Computed values

Q: What does PBEsol ΔSCF on r2SCAN+rVV10 geometries give for a Si atom (in C3H7Cl2Si; bonded to C and 2 Cl, and to Ti of the surface) of reacted Si(nPr)Cl3 (split into C3H7Cl2Si (on Ti) and Cl (on Ti)) on bare TiN(100) surface (areal coverage of 0.86 per square nanometer) (remark: not checked against measurements; other products may be lower)?
A: The core-level Si 2p3/2 binding-energy shift (relative to Si bonded to C and 3 Cl in gaseous Si(nPr)Cl3, after adding the adsorbate-free surface's work function) is -4.76 eV.

Q: What does r2SCAN ΔSCF on r2SCAN+rVV10 geometries give for a Si atom (bonded to 2 Cl, and to O of the surface) of intact adsorbed SiCl2 on (101) face of alpha-cristobalite SiO2 carrying 4.9 hydroxyls per square nanometre as single silanols (areal coverage of 0.61 per square nanometer) (remark: not checked against measurements; at best metastable, as a reacted form is lower)?
A: The core-level Si 2p3/2 binding-energy shift (relative to Si bonded to 2 Cl in gaseous SiCl2) is -1.41 eV, the initial-state part of the Si 2p3/2 shift (relative to Si bonded to 2 Cl in gaseous SiCl2) is -0.57 eV and the final-state (screening) part of the Si 2p3/2 shift (relative to Si bonded to 2 Cl in gaseous SiCl2) is -0.84 eV.

Task: estimate the RPBE ΔSCF on r2SCAN+rVV10 geometries result for a Si atom (in H7NSi3; bonded to 2 H and N, and to Ti of the surface) of reacted trisilylamine (split into H8NSi3 (on Si and Ti) and H (on Si and Ti)) on bare C54-TiSi2(001) (coverage 0.64 per nm²) (remark: not checked against measurements; the thin slab distorts; the surface is metastable, as it has a lower form; other products may be lower).
Answer: core-level Si 2p3/2 binding-energy shift (relative to Si bonded to 3 H and N in gaseous SiH3(NSi2H6), after adding the adsorbate-free surface's work function) -3.49 eV

Q: What does HSE06 ΔSCF on r2SCAN+rVV10 geometries give for a Si atom (bonded to 3 O and C, and to O of the surface) of intact adsorbed (3-aminopropyl)triethoxysilane on hydroxylated (-111) face of monoclinic-phase HfO2 bearing 2.3 terminal and 2.3 bridging OH groups per square nanometer (areal coverage of 0.76 per square nanometer) (remark: not checked against measurements; partly dissociated, with a bond stretched by over 18%; a bond of the surface opens)?
A: The core-level Si 2p3/2 binding-energy shift (relative to Si bonded to 3 O and C in gaseous APTES) is -0.14 eV.

Task: estimate the RPBE ΔSCF on r2SCAN+rVV10 geometries result for a Si atom (in H7NSi3; bonded to 3 H and N) of reacted trisilylamine (split into H7NSi3 (on Ni and Si), H (on Si) and H (on Ni)) on pristine (010) facet of Pnma NiSi (smallest lattice constant b) (areal coverage of 0.89 per square nanometer) (remark: not checked against measurements; the thin slab distorts; the surface is metastable, as it has a lower form; other products may be lower).
Answer: core-level Si 2p3/2 binding-energy shift (relative to Si bonded to 3 H and N in gaseous SiH3(NSi2H6), after adding the adsorbate-free surface's work function) -1.32 eV

Q: What does r2SCAN ΔSCF on r2SCAN+rVV10 geometries give for a Si atom (bonded to 2 H, and to O of the surface) of intact adsorbed SiH2 on amorphous Al2O3 surface at a coverage of 7.2 OH per nm² (areal coverage of 0.90 per square nanometer) (remark: not checked against measurements; one small patch, and a learned potential made the glass; the surface is metastable, as it has a lower form; at best metastable, as a reacted form is lower; a bond of the surface opens)?
A: The core-level Si 2p3/2 binding-energy shift (relative to Si bonded to 2 H in gaseous SiH2) is -3.17 eV, the initial-state part of the Si 2p3/2 shift (relative to Si bonded to 2 H in gaseous SiH2) is -1.17 eV and the final-state (screening) part of the Si 2p3/2 shift (relative to Si bonded to 2 H in gaseous SiH2) is -2.00 eV.

Task: estimate the r2SCAN ΔSCF on r2SCAN+rVV10 geometries result for a Si atom (bonded to 3 Cl and Si, and to O and Ru of the surface) of intact adsorbed Si2Cl6 on Ru(0001), with a quarter layer of O in hcp hollows (2×2) (coverage 0.99 per nm²) (remark: not checked against measurements; at best metastable, as a reacted form is lower).
Answer: core-level Si 2p3/2 binding-energy shift (relative to Si bonded to 3 Cl and Si in gaseous Si2Cl6, after adding the adsorbate-free surface's work function) -2.58 eV, initial-state part of the Si 2p3/2 shift (relative to Si bonded to 3 Cl and Si in gaseous Si2Cl6, after adding the adsorbate-free surface's work function) 0.08 eV and final-state (screening) part of the Si 2p3/2 shift (relative to Si bonded to 3 Cl and Si in gaseous Si2Cl6, after adding the adsorbate-free surface's work function) -2.66 eV

Task: estimate the r2SCAN ΔSCF on r2SCAN+rVV10 geometries result for a Si atom (in ClSi; bonded to Cl, and to 3 Rh of the surface) of reacted SiH3Cl (split into ClSi (on Rh) and 3 × H (on Rh)) on adsorbate-free Rh (111) facet (areal coverage of 1.01 per square nanometer) (remark: not checked against measurements; other products may be lower).
Answer: core-level Si 2p3/2 binding-energy shift (relative to Si bonded to 3 H and Cl in gaseous SiH3Cl, after adding the adsorbate-free surface's work function) -3.22 eV, initial-state part of the Si 2p3/2 shift (relative to Si bonded to 3 H and Cl in gaseous SiH3Cl, after adding the adsorbate-free surface's work function) 0.63 eV and final-state (screening) part of the Si 2p3/2 shift (relative to Si bonded to 3 H and Cl in gaseous SiH3Cl, after adding the adsorbate-free surface's work function) -3.85 eV

Q: What does RPBE ΔSCF on r2SCAN+rVV10 geometries give for a Si atom (bonded to H and 3 N) of intact adsorbed SiH(NMe2)3 on bare CoSi2(111), ending in a Si-Co-Si trilayer (coverage 0.91 per nm²) (remark: not checked against measurements; at best metastable, as a reacted form is lower; the hole is probably overscreened in this small cell)?
A: The core-level Si 2p3/2 binding-energy shift (relative to Si bonded to H and 3 N in gaseous SiH(NMe2)3, after adding the adsorbate-free surface's work function) is 1.34 eV.

Task: estimate the r2SCAN ΔSCF on r2SCAN+rVV10 geometries result for a Si atom (in Cl3Si; bonded to 3 Cl, and to O of the surface) of reacted SiCl4 (split into Cl3Si (on O and Zr) and Cl (on Zr)) on clean monoclinic ZrO2(-111) surface (areal coverage of 0.75 per square nanometer) (remark: not checked against measurements; other products may be lower).
Answer: core-level Si 2p3/2 binding-energy shift (relative to Si bonded to 4 Cl in gaseous SiCl4) -1.41 eV, initial-state part of the Si 2p3/2 shift (relative to Si bonded to 4 Cl in gaseous SiCl4) -0.32 eV and final-state (screening) part of the Si 2p3/2 shift (relative to Si bonded to 4 Cl in gaseous SiCl4) -1.09 eV

Q: What does PBEsol ΔSCF on r2SCAN+rVV10 geometries give for a Si atom (in Cl5Si2; bonded to 2 Cl and Si, and to 3 Cu of the surface) of reacted Si2Cl6 (split into Cl5Si2 (on Cu) and Cl (on Cu)) on adsorbate-free Cu (111) facet (areal coverage of 1.14 per square nanometer) (remark: not checked against measurements; other products may be lower)?
A: The core-level Si 2p3/2 binding-energy shift (relative to Si bonded to 3 Cl and Si in gaseous Si2Cl6, after adding the adsorbate-free surface's work function) is -3.15 eV.

Task: estimate the HSE06 ΔSCF on r2SCAN+rVV10 geometries result for a Si atom (bonded to H and 3 C) of intact adsorbed SiHMe3 on bare Si(100), with buckled dimers (p(2×2)) (coverage 0.85 per nm²) (remark: not checked against measurements; less sure, as electrons probably drifted into a level that the hole pulls down).
Answer: core-level Si 2p3/2 binding-energy shift (relative to Si bonded to H and 3 C in gaseous SiHMe3) 0.09 eV

Task: estimate the HSE06 ΔSCF on r2SCAN+rVV10 geometries result for a Si atom (bonded to 2 H and 2 Cl) of intact adsorbed SiH2Cl2 on bare a-InGaZnO4 surface (areal coverage of 0.86 per square nanometer) (remark: not checked against measurements; one small patch, and a learned potential made the glass; at best metastable, as a reacted form is lower).
Answer: core-level Si 2p3/2 binding-energy shift (relative to Si bonded to 2 H and 2 Cl in gaseous SiH2Cl2) 0.20 eV

Q: What does PBEsol ΔSCF on r2SCAN+rVV10 geometries give for a Si atom (bonded to 2 F, and to 2 Ru of the surface) of intact adsorbed SiF2 on bare RuAl(110) (coverage 1.00 per nm²) (remark: not checked against measurements)?
A: The core-level Si 2p3/2 binding-energy shift (relative to Si bonded to 2 F in gaseous SiF2, after adding the adsorbate-free surface's work function) is -5.05 eV.

Task: estimate the r2SCAN ΔSCF on r2SCAN+rVV10 geometries result for a Si atom (in C3H9Si; bonded to 3 C, and to 3 Mo of the surface) of the adsorbed product of the step SiHMe3 → SiMe3* + H* on adsorbate-free Mo (110) facet (areal coverage of 0.89 per square nanometer) (remark: not checked against measurements; the product may have lower forms).
Answer: core-level Si 2p3/2 binding-energy shift (relative to Si bonded to H and 3 C in gaseous SiHMe3, after adding the adsorbate-free surface's work function) -1.54 eV, initial-state part of the Si 2p3/2 shift (relative to Si bonded to H and 3 C in gaseous SiHMe3, after adding the adsorbate-free surface's work function) 1.36 eV and final-state (screening) part of the Si 2p3/2 shift (relative to Si bonded to H and 3 C in gaseous SiHMe3, after adding the adsorbate-free surface's work function) -2.90 eV

Q: What does PBEsol ΔSCF on r2SCAN+rVV10 geometries give for a Si atom (bonded to 3 H and N, and to O of the surface) of intact adsorbed trisilylamine on bare MgO(100) surface (areal coverage of 0.71 per square nanometer) (remark: not checked against measurements; at best metastable, as a reacted form is lower)?
A: The core-level Si 2p3/2 binding-energy shift (relative to Si bonded to 3 H and N in gaseous SiH3(NSi2H6)) is -1.64 eV.

Q: What does PBEsol ΔSCF on r2SCAN+rVV10 geometries give for a Si atom (in C6H18N3Si; bonded to 3 N, and to 3 Co of the surface) of reacted SiH(NMe2)3 (split into C6H18N3Si (on Co) and H (on Co)) on adsorbate-free Co (0001) facet (areal coverage of 1.19 per square nanometer) (remark: not checked against measurements; other products may be lower)?
A: The core-level Si 2p3/2 binding-energy shift (relative to Si bonded to H and 3 N in gaseous SiH(NMe2)3, after adding the adsorbate-free surface's work function) is -0.34 eV.

Task: estimate the RPBE ΔSCF on r2SCAN+rVV10 geometries result for a Si atom (in SiH; bonded to H, and to 4 W of the surface) of reacted SiH2Cl2 (split into SiH2 (on W) and 2 × Cl (on W)) on adsorbate-free W (110) facet (areal coverage of 0.88 per square nanometer) (remark: not checked against measurements; other products may be lower).
Answer: core-level Si 2p3/2 binding-energy shift (relative to Si bonded to 2 H and 2 Cl in gaseous SiH2Cl2, after adding the adsorbate-free surface's work function) -4.59 eV

Task: estimate the r2SCAN ΔSCF on r2SCAN+rVV10 geometries result for a Si atom (bonded to 2 H, and to 2 Ni of the surface) of intact adsorbed SiH4 on bare NiAl(110) surface (areal coverage of 1.08 per square nanometer) (remark: not checked against measurements; partly dissociated, with a bond stretched by over 18%).
Answer: core-level Si 2p3/2 binding-energy shift (relative to Si bonded to 4 H in gaseous SiH4, after adding the adsorbate-free surface's work function) -2.12 eV, initial-state part of the Si 2p3/2 shift (relative to Si bonded to 4 H in gaseous SiH4, after adding the adsorbate-free surface's work function) 1.33 eV and final-state (screening) part of the Si 2p3/2 shift (relative to Si bonded to 4 H in gaseous SiH4, after adding the adsorbate-free surface's work function) -3.45 eV

Q: What does HSE06 ΔSCF on r2SCAN+rVV10 geometries give for a Si atom (in Cl2HSi; bonded to H and 2 Cl, and to Ge of the surface) of reacted SiHCl3 (split into Cl2HSi (on Ge) and Cl (on Ge)) on bare (100)-oriented germanium surface with asymmetric dimers in a primitive (2×2) pattern (areal coverage of 0.78 per square nanometer) (remark: not checked against measurements; other products may be lower)?
A: The core-level Si 2p3/2 binding-energy shift (relative to Si bonded to H and 3 Cl in gaseous SiHCl3) is -3.08 eV.

Q: What does r2SCAN ΔSCF on r2SCAN+rVV10 geometries give for a Si atom (in C2H6Si; bonded to 2 C, and to 2 Al of the surface) of the adsorbed product of the step SiMe3* → SiMe2* + Me* (earlier: SiMe3(NMe2) dissociates at its bond to NMe2) on adsorbate-free Al (111) facet (areal coverage of 0.91 per square nanometer) (remark: not checked against measurements; the product may have lower forms)?
A: The core-level Si 2p3/2 binding-energy shift (relative to Si bonded to N and 3 C in gaseous SiMe3(NMe2), after adding the adsorbate-free surface's work function) is -2.68 eV, the initial-state part of the Si 2p3/2 shift (relative to Si bonded to N and 3 C in gaseous SiMe3(NMe2), after adding the adsorbate-free surface's work function) is 0.49 eV and the final-state (screening) part of the Si 2p3/2 shift (relative to Si bonded to N and 3 C in gaseous SiMe3(NMe2), after adding the adsorbate-free surface's work function) is -3.17 eV.

Q: What does PBEsol ΔSCF on r2SCAN+rVV10 geometries give for a Si atom (bonded to N and 3 C) of intact adsorbed SiMe3(NMe2) on O-covered Ir(111) (0.25 ML, fcc sites, 2×2) (areal coverage of 0.98 per square nanometer) (remark: not checked against measurements; at best metastable, as a reacted form is lower; the hole is probably overscreened in this small cell)?
A: The core-level Si 2p3/2 binding-energy shift (relative to Si bonded to N and 3 C in gaseous SiMe3(NMe2), after adding the adsorbate-free surface's work function) is 0.27 eV.

Task: estimate the r2SCAN ΔSCF on r2SCAN+rVV10 geometries result for a Si atom (bonded to 4 F, and to N of the surface) of intact adsorbed SiF4 on β-Si3N4 (0001) with surface densities of 6.0 nm⁻² for NH2 and 6.0 nm⁻² for NH (areal coverage of 0.67 per square nanometer) (remark: not checked against measurements).
Answer: core-level Si 2p3/2 binding-energy shift (relative to Si bonded to 4 F in gaseous SiF4) -4.13 eV, initial-state part of the Si 2p3/2 shift (relative to Si bonded to 4 F in gaseous SiF4) -2.29 eV and final-state (screening) part of the Si 2p3/2 shift (relative to Si bonded to 4 F in gaseous SiF4) -1.84 eV